HSE06 on r2SCAN geometries predicts that an In atom (bonded to 5 O and 1 H; to 6 O without the defect; 2.21 Å from the defect) at an O vacancy holding two H (charge +2; as one H on metal and a hydroxyl; the missing O was bonded to 1 In and 2 Ga; nearest metals Ga at 1.9 Å, Ga at 2.1 Å, In at 2.3 Å, Zn at 2.9 Å and Zn at 3.1 Å) in non-crystalline InGaZnO4 (remark: such values missed their lab check, which had only other elements; a learned potential made the glass; includes a lasting rearrangement of the glass; the sign means little, as η is near 1) has a C_Q(¹¹⁵In) of -240 MHz.